At the DFT-HSE06 level, BiMoN3 in Ama2 shows a longest distance from N to its first shell of neighbours of 2.087 Å.
According to r²SCAN+D3(BJ), C<sub>4</sub>H<sub>4</sub>TlI<sub>3</sub>N<sub>2</sub> in P-1, No. 2 (4 GPa) has a longest distance from N to its first shell of neighbours of 1.327 Å and a change in volume of -21.06 %.
At the DFT-r2SCAN level, RhN2 in Pnnm (-0.8% uniaxial strain along [010]) shows a longest distance from N to its first shell of neighbours of 1.303 Å and a mean transverse strain of 0.128 %.
At the HSE06+D3 level, beta-acetonitrile (C<sub>2</sub>H<sub>3</sub>N) shows a longest distance from N to its first shell of neighbours of 1.155 Å.
At the DFT-r2SCAN level, ordered Hf<sub>0.25</sub>Zr<sub>0.75</sub>N in C2/m, No. 12 (uniaxial [100] strain of -0.75%) shows a longest distance from N to its first shell of neighbours of 2.317 Å and a mean transverse strain of 0.216 %.
According to r²SCAN+D3(BJ), CH<sub>8</sub>N<sub>4</sub>O<sub>4</sub>Te in P-1, No. 2 ((100) biaxial strain, ε = -1%) has a longest distance from N to its first shell of neighbours of 1.070 Å and a strain normal to the (100) plane of 1.742 %.
At the HSE06+D3 level, C<sub>10</sub>H<sub>7</sub>F<sub>2</sub>N<sub>3</sub>O in P-1, No. 2 (2 GPa) shows a longest distance from N to its first shell of neighbours of 1.431 Å and a change in volume of -10.37 %.
At the DFT-r2SCAN level, La2Ni4Sb2CN in C2/m (+0.75% uniaxial strain along [010]) shows a longest distance from N to its first shell of neighbours of 1.898 Å and a mean transverse strain of -0.241 %.
According to DFT-r2SCAN, Ba₂AuN in Cmcm, #63 ((001)-plane biaxial strain: +2%) has a longest distance from N to its first shell of neighbours of 2.815 Å and a strain normal to the (001) plane of -1.978 %.
At the r²SCAN+D3(BJ) level, C<sub>36</sub>H<sub>22</sub>Br<sub>3</sub>N<sub>10</sub> in P-1, No. 2 shows a longest distance from N to its first shell of neighbours of 1.470 Å.
According to DFT-HSE06, SrCaFeN<sub>2</sub> (strontium calcium iron nitride) in C2/m, No. 12 (uniaxial [100] strain of -0.75%) has a longest distance from N to its first shell of neighbours of 1.957 Å and a mean transverse strain of 0.111 %.
According to rVV10, C<sub>38</sub>H<sub>40</sub>Cl<sub>6</sub>N<sub>6</sub>O<sub>2</sub>S<sub>2</sub> in P-1, No. 2 (2 GPa) has a longest distance from N to its first shell of neighbours of 1.465 Å and a change in volume of -10.05 %.
At the HSE06+D3 level, C<sub>14</sub>H<sub>10</sub>N<sub>4</sub>O<sub>4</sub> in P-1, No. 2 (1 GPa) shows a longest distance from N to its first shell of neighbours of 1.333 Å and a change in volume of -7.068 %.
At the DFT-HSE06 level, ZnN<sub>6</sub> (zinc nitride) in C2, No. 5 ((010) biaxial strain, ε = +0.8%) shows a longest distance from N to its first shell of neighbours of 1.222 Å and a strain normal to the (010) plane of -0.660 %.
According to r²SCAN+D3(BJ), C₁₀H₁₂Cl₂AgN₄O₂ in P-1, No. 2 has a longest distance from N to its first shell of neighbours of 1.339 Å.
At the HSE06+D3 level, C<sub>10</sub>H<sub>8</sub>N<sub>2</sub> in P2<sub>1</sub>/c, No. 14 (uniaxial [001] strain of +2%) shows a longest distance from N to its first shell of neighbours of 1.169 Å.
At the DFT-r2SCAN level, Sr3N2 in C2/m (+1.5% uniaxial strain along [100]) shows a longest distance from N to its first shell of neighbours of 2.971 Å and a mean transverse strain of -0.570 %.
According to DFT-r2SCAN, beta-Y<sub>2</sub>NCl<sub>3</sub> (uniaxial [010] strain of -1.2%) has a longest distance from N to its first shell of neighbours of 2.277 Å and a mean transverse strain of 0.434 %.
At the rVV10 level, C5H10N2O5 in C2/c (at 1 GPa) shows a longest distance from N to its first shell of neighbours of 1.027 Å and a change in volume of -4.742 %.
At the DFT-r2SCAN level, Nb<sub>7</sub>C<sub>2</sub>N<sub>5</sub> in Immm, No. 71 ((010) biaxial strain, ε = +2%) shows a longest distance from N to its first shell of neighbours of 2.329 Å and a strain normal to the (010) plane of -1.017 %.
According to DFT-r2SCAN, Sc<sub>2</sub>ZrTaN<sub>4</sub> (scandium zirconium tantalum nitride) in P2/m, No. 10 (uniaxial [001] strain of +0.75%) has a longest distance from N to its first shell of neighbours of 2.287 Å and a mean transverse strain of -0.177 %.
According to DFT-r2SCAN, ordered Zr<sub>1.5</sub>Ti<sub>1.5</sub>CN<sub>2</sub> in Pmm2, No. 25 (uniaxial [010] strain of -1.2%) has a longest distance from N to its first shell of neighbours of 2.308 Å and a mean transverse strain of 0.246 %.
At the DFT-r2SCAN level, Zn<sub>2</sub>Ba<sub>4</sub>PNAs<sub>2</sub> in Pm, No. 6 ((001) biaxial strain, ε = -1%) shows a longest distance from N to its first shell of neighbours of 1.917 Å and a strain normal to the (001) plane of 0.902 %.
At the r²SCAN+D3(BJ) level, C<sub>18</sub>H<sub>8</sub>N<sub>4</sub>O<sub>2</sub> in C2/m, No. 12 (uniaxial [100] strain of +2%) shows a longest distance from N to its first shell of neighbours of 1.359 Å and a mean transverse strain of -0.721 %.